Simulation summary

crystal	symmetry	case	functional	remark	result
AlMe2(OiPr) adsorbed on bare Cu2O(111)	-	coverage 0.81 per nm², reacted: split into AlC4H10O (on Cu and O) and CH3 (on O), 1 Al-C bond opened	ωB97M-V//r2SCAN+rVV10	not checked against measurements; counts from the monomer, though the vapour can be largely dimers; other products may be lower	reactive adsorption energy from the gas (negative if exothermic) -3.73 eV
Ru(0001) (clean)	-	gain peak (mostly the Si-H stretch of SiH bonded to three Ru) in the infrared difference spectrum (after less before, reacting groups only, field normal to the surface, 20 cm-1 line width) of the step SiH3* → SiH2* + H* (earlier: SiH4 dissociates at its bond to H), 1.0 nm² surface cell	r2SCAN+rVV10	such values missed their lab check in r2SCAN+rVV10; other bonds also changed, which the equation doesn't show; the product may have lower forms	harmonic wavenumber 2161 cm-1
hydroxylated (-111) surface of monoclinic HfO2 with 2.3 terminal OH/nm² and 2.3 bridging OH/nm²	-	band of the bend of OH bonded to two Hf (the higher in wavenumber of 2 such; 2 modes per cell) at the reacting site before the step O-H* + Si2Cl6 → O-Si(SiCl3)Cl2* + HCl (SiCl3 = trichlorosilyl), 1.3 nm² surface cell	r2SCAN+rVV10	such values missed their lab check in r2SCAN+rVV10	harmonic wavenumber (intensity-weighted mean) 1084 cm-1; harmonic wavenumber with D in place of H 786 cm-1
unmodified iridium (111)	-	ordered monolayer of the alkyne C12H5F17 (R-C≡CH → RCC* + ½ H2, R = 1H,1H,2H,2H-perfluorodecyl), 2.62 molecules/nm², 1 per cell	r2SCAN+rVV10 on rev-vdW-DF2 geometries	not checked against measurements	work function of the uncoated surface 5.65 eV
GaN(10-10) (clean surface)	-	N atom (bonded to 2 C and Ti, and to Ga of the surface; one of 2 alike) of intact adsorbed Ti(NMe2)4, θ = 1.01 nm⁻²	PBEsol ΔSCF on r2SCAN+rVV10 geometries	its lab check passed, but had no case like this; partly dissociated, with a bond stretched by over 18%	core-level N 1s binding energy (from the vacuum level of the adsorbate-free surface, calibrated to one measured line) 403.69 eV; core-level N 1s binding-energy shift (relative to the substrate's own line) 1.61 eV
surface reaction CH3CH2OH_ads → CH3CHOH_ads + H_ads on Mo(110) with 8.9 × 10¹⁴ cm⁻² of preadsorbed Cl	-	supercell area of 1.12 nm²	harmonic transition-state theory on r2SCAN+rVV10//rev-vdW-DF2	the same calculation in rev-vdW-DF2 missed its lab check on clean surfaces' barriers; the layer rearranges into a higher form than its reference, and a lower one may exist; only an estimate, as no saddle converged	log10 of the forward rate constant in s⁻¹ (200 °C) -2.9; log10 of the forward rate constant in s⁻¹ (300 °C) -0.4; log10 of the forward rate constant in s⁻¹ (400 °C) 1.4; log10 of the reaction probability per collision from the gas (300 °C, if the layer doesn't block it) -13.3
bare (0001) surface of θ-TaN ending in an Ta layer	-	ordered monolayer of the carboxylic acid C5H10O2 (R-COOH → RCOO* + ½ H2, R = butyl), 4.48 molecules/nm², 1 per cell	BEEF-vdW on rev-vdW-DF2 geometries	not checked against measurements; the uncoated surface has a lower, rebuilt form; a carboxylate has bent over, and binds through its carbon too	reaction energy per molecule (from the uncoated surface and the gas, negative if favourable) -2.70 eV
gaseous Si(allyl)H3	-	name: (allyl)silane	binary-encounter-Bethe (BEB) theory on G0W0 levels//ωB97X-D3(BJ)	this method missed its lab check	peak total electron-impact ionization cross section 12.5 Å²
a-In-Ga-O (cation ratio In:Ga = 1:5)	-	O atom (bonded to 2 Ga; 3.18 Å from the defect) at an O vacancy (charge 0; the missing O was bonded to 1 In and 2 Ga; nearest metals Ga at 1.3 Å, Ga at 1.8 Å, In at 2.4 Å, Ga at 3.3 Å and Ga at 3.6 Å)	r²SCAN	not checked against measurements; a learned potential made the glass; with the core hole its sign may differ	initial-state O 1s binding-energy shift (relative to its element's mean in the defect-free film) -1.36 eV; initial-state O 1s binding-energy shift (relative to the same atom without the defect) -0.06 eV
(100) face of TiN with no adsorbed species	-	one impact of a neutral 25 eV Cl atom, incidence angle 0°, b = 1.08 Å from the topmost N and b = 1.12 Å from Ti 0.2 Å below the top, T_slab = 0 K, depth below the uppermost host atom, negative above	r2SCAN molecular dynamics	the total energy wasn't well conserved; one trajectory, not a mean	gain in potential energy (at 41.5 fs) 11.90 eV; gain in potential energy (at 63.1 fs) 15.82 eV; gain in potential energy (at 98.7 fs) 11.24 eV; gain in potential energy (at 128.5 fs) 7.27 eV; gain in potential energy (at 144.7 fs) 7.33 eV; gain in potential energy (at 183.3 fs) 9.73 eV
rock-salt MgO with 4 Ba for Mg in 16 formula units	-	one quasi-random cell, stress-free, space group P1, pseudocubic axes a ≤ b ≤ c	r2SCAN+rVV10	this method missed its lab check; the rock-salt cell is probably only metastable; the rock-salt cell is partly reconstructed	soft-mode frequency along a 68 cm-1; soft-mode frequency along b 97 cm-1; soft-mode frequency along c 138 cm-1; soft-mode share of the ionic permittivity along a 0.16; soft-mode share of the ionic permittivity along c 0.14
tetragonal TiAl3	I4/mmm	Bi diffusing by the vacancy mechanism, Al-site substitutional–vacancy pair, vacancy also on the Al site	PBEsol on r2SCAN geometries	not checked against measurements; an upper bound; activation energies built on it missed their lab check	migration barrier (within the (001) plane) 0.91 eV; upper bound on the migration barrier (in all three dimensions) 1.68 eV; top of the highest hop in which the guest moves (above the lowest guest-vacancy pair) 0.49 eV
adsorbate-free amorphous Al2O3	-	one impact of a neutral 50 eV Ar atom, incident along the normal, aimed at a point 0.1 Å from the highest Al atom, on a line that passes 0.10 Å from Al 0.5 Å below the top and 1.69 Å from O at the top, slab at 0 K, at the moment of the greatest force on the projectile	RPBE on r2SCAN geometries	not checked against measurements; one trajectory, not a mean; a learned potential made the glass	potential energy (relative to the slab at rest and the projectile far away) 25.07 eV
a-In-Ga-O (cation ratio In:Ga = 1:2)	-	O atom (bonded to 1 In and 2 Ga at 1.91 to 2.10 Å), quenched sample no. 3, free of defects	HSE06 on r2SCAN geometries	such values missed their lab check; a learned potential made the glass	quadrupole coupling C_Q of ¹⁷O 3.56 MHz
interstitial H in the HfSiO4/Si(001) interface region	-	0.6 Å into the Si from interface 1, the upper (001) face of Si against HfSiO4, bonded to 1 O at charge +1, bonded to 2 Hf at charge -1	HSE06	one site in one model; one charge is only metastable; its depth differs with its charge; this method missed its lab check; includes rebonding	mass-weighted displacement ΔQ between the charge states (+1/-1) 12.3 amu^½ Å
tantalum-doped anatase TiO2 (I41/amd), 6.25% Ti-site substitution, 1.8×10²¹ cm⁻³	-	neutral dopants in a periodic supercell, undoped r2SCAN lattice parameters, without SOC	HSE06 on r2SCAN geometries	this method missed its lab check	Fermi level above the valence band edge 4.147 eV; optical effective mass of the electrons 0.939 m_e; unscreened plasma energy 1.64 eV
atomic F adsorbed on Si-terminated TaSi2(10-12) precovered with 19.6 F per nm²	-	1.53 nm² cell	rev-vdW-DF2	this method missed its lab check on clean surfaces; the surface itself rearranges; the layer rearranges into a lower form than its reference; the layer has a lower arrangement that the search missed; may include a further rebuilding of the surface	adsorption energy (negative if bound) -5.23 eV; change in adsorption energy from the clean surface (positive if weaker) -0.13 eV
H2O2(ads) → OOH(ads) + H(ads) on Rh(111) at a CO precoverage of 9.9 nm⁻²	-	supercell area of 1.01 nm²	rev-vdW-DF2	-	O-H distance in the transition state (breaking bond) 1.54 Å; magnitude of the transition state's imaginary frequency (rigid slab) 696 cm-1; net Bader charge on the adsorbate in the transition state -0.21 e; zero-point correction to the forward barrier -0.20 eV
a free-standing (010) film of 6 cation layers cut from polar orthorhombic (Pca21) Hf0.5Zr0.5O2	-	polar axis c, Hf and Zr in alternate planes, 2×1 cell, bare, doped with 1 Ge for Hf per 53 Å² cell, dopants in the outermost cation layer	one-shot HSE06 on r2SCAN+rVV10 orbitals and geometries	the same calculation in r2SCAN+rVV10 missed its lab check	segregation energy from the film's middle (negative if favorable) -0.763 eV per Ge
IrO2	P42/mnm	Sc migration by the vacancy mechanism, on Ir's site, paired with a vacancy of Ir	optB86b-vdW on r2SCAN geometries	not checked against measurements; activation energies built on it missed their lab check	migration barrier (along [110]) 4.46 eV; upper bound on the migration barrier (within the (001) plane) 4.59 eV; upper bound on the migration barrier (in all three dimensions) 4.76 eV; top of the highest hop in which the guest moves (above the lowest guest-vacancy pair) 2.20 eV
amorphous In-Ga-Zn-O (In:Ga:Zn = 5:1:3)	-	O atom (bonded to 1 In, 1 Ga and 2 Zn at 1.85 to 2.17 Å) (the lower in coupling of 2 such), quenched sample no. 5, free of defects	HSE06 on r2SCAN geometries	such values missed their lab check; a learned potential made the glass	quadrupole coupling C_Q of ¹⁷O -2.83 MHz
CdSe	P63mc	S on Se's site at the I2 stacking fault on (0001), charge 0, relative to its site in the bulk	r2SCAN (VASP)	not checked against measurements	site energy (0.4 Å from the fault's middle towards the anion face, in cubic stacking) 0.006 eV; site energy (3.1 Å from the fault's middle towards the cation face, in cubic stacking) 0.005 eV; site energy (4.0 Å from the fault's middle towards the anion face, in hexagonal stacking) 0.001 eV; site energy (11.1 Å from the fault's middle towards the anion face, in hexagonal stacking) 0.000 eV
(101) surface of α-cristobalite SiO2 with a single-silanol density of 4.9 nm⁻²	-	etch step (*CH2)2(*O)SiF + HF(g) + H2O(g) → (*CH2)2SiF2 + *OH + H2O(g) (HF breaking the Si-O back bond, with H2O as the proton's relay; CH2 in place of two of the site's O neighbours), cell area 1.63 nm²	r2SCAN+rVV10	-	calculated gap of the thin slab with its surface states (before the step) 6.29 eV; calculated gap of the thin slab with its surface states (after the step, with any gaseous product gone) 6.34 eV
reactant-side complex (gas-phase ligand exchange, TiH3Cl + BH3 → TiH4 + BH2Cl)	-	singlet state	ωB97X-D3(BJ)	-	Ti-Cl distance (bond that the reaction breaks) 2.18 Å; Ti-Cl Mayer bond order (bond that the reaction breaks) 1.12; B-H distance (bond that the reaction breaks) 1.27 Å; B-H Mayer bond order (bond that the reaction breaks) 0.67; Ti-H distance (bond that the reaction forms) 1.92 Å; Ti-H Mayer bond order (bond that the reaction forms) 0.30
nitrogen-doped CdTe (F-43m) with a dopant concentration of 9.0×10²⁰ atoms/cm³ (6.25% of the tellurium replaced)	-	periodic doping with neutral atoms, cell held at the pristine r2SCAN+rVV10 size and shape	r²SCAN	the same calculation in HSE06 missed its lab check	change from spin-orbit coupling in the optical effective mass (undoped host with as many holes in rigid bands) 15 %
amorphous In-Zn oxide (In:Zn = 1:5)	-	O atom (bonded to 4 Zn; 2.93 Å from the defect) at interstitial H (charge -1; as a hydroxyl; nearest metals Zn at 2.3 Å, Zn at 2.3 Å, Zn at 2.6 Å, In at 2.6 Å and In at 2.6 Å)	r²SCAN	not checked against measurements; a learned potential made the glass; metals trap two of the electrons, and in HSE06 such forms are almost never as stable as charge +1; without the cell's charged background, about 0.2 eV higher per unit of positive charge; with the core hole its sign may differ	initial-state O 1s binding-energy shift (relative to its element's mean in the defect-free film) -0.24 eV; initial-state O 1s binding-energy shift (relative to the same atom without the defect) -0.40 eV
cubic TiC	Fm-3m	N interstitial defect (N_i), energetically preferred kick-out site, N on the C site with the C atom pushed off-lattice, N coordinated by 6 Ti	r²SCAN	-	shortest N-Ti distance 1.97 Å; distance of N from the nearest ideal C site (a vacated one) 0.10 Å
amorphous In-Ga-Zn-O (In:Ga:Zn = 5:1:6)	-	O atom (bonded to 2 In and 2 Zn at 1.99 to 2.21 Å), quenched sample no. 5, free of defects	r²SCAN	such values missed their lab check; a learned potential made the glass	quadrupole coupling C_Q of ¹⁷O -1.82 MHz; field-gradient asymmetry η 0.51
beta-Ga2O3	C2/m	Si on Ga's site next to Zn on Ga's site, charge +1, spin 1/2, on the Ga site with 4 O at a mean 1.84 Å and the Ga site with 4 O at a mean 1.84 Å, about C1 symmetry, nucleus: Ga with 4 O at 1.82 to 1.87 Å, 3.26 Å from the atom with the most spin	r2SCAN on HSE06 geometries	-	net spin on the atom (in its Voronoi cell) -0.002 electrons
short-circuited Mo(110)/Pca2_1-ZrO2(001)/Mo(110) heterostructure	-	8 cation planes thick, bcc Mo strained to fit the film, abrupt single-domain model, polarization counted from cubic fluorite, with 1/2 O removed and 1/2 F added for each outermost cation at its top interface	TASK on r2SCAN+rVV10 geometries	not checked against measurements	difference between the polarities in the two interfaces' mean electron barrier (polarized up minus down) 0.17 eV
cubic Si	Fd-3m	iridium replacing silicon at the Shockley partial of 30° character, Burgers vector 1/6⟨112⟩, line along ⟨110⟩, glide plane (111), core structure: glide set, with its core atoms paired along the line, one defect per 15.4 Å of line	r²SCAN	-	distance from Ir to its nearest atom (in the bulk, charge +1) 2.32 Å; Löwdin charge of Ir (in the bulk, charge +1) 0.17 e
cubic BAs	F-43m	substitutional Sb on the B site (Sb_B), most favourable atomic arrangement for each defect charge	HSE06	not checked against measurements	transition level above the valence band top at a hydrostatic volume change of -1.5% (+1/0) 1.310 eV; transition level above the valence band top at a hydrostatic volume change of +1.5% (+1/0) 1.324 eV; transition level above the valence band top at -2% biaxial strain in the (001) plane in the most favourable orientation (+1/0) 1.176 eV; transition level above the valence band top at +2% biaxial strain in the (001) plane in the most favourable orientation (+1/0) 1.112 eV; transition level above the valence band top at -1% strain under uniaxial stress along [110] in the most favourable orientation (+1/0) 1.220 eV; transition level above the valence band top at +1% strain under uniaxial stress along [110] in the most favourable orientation (+1/0) 1.250 eV